Simulation summary

According to HSE06 ΔSCF on r²SCAN+rVV10 geometries, a C atom (in C6H14NSi; bonded to 3 H and Si; one of 2 alike) of the adsorbed product of the step O-H* + SiMe3(NC4H8) → O-SiMe2(NC4H8)* + CH4 on amorphous SiO2 with 4.1 OH per nm² (coverage 0.69 per nm²) (remark: not checked against measurements; one small patch, and a learned potential made the glass; the surface is metastable, as it has a lower form; the product may have lower forms) has a core-level C 1s binding-energy shift (relative to C bonded to 3 H and Si in gaseous SiMe3(NC4H8)) of 0.30 eV.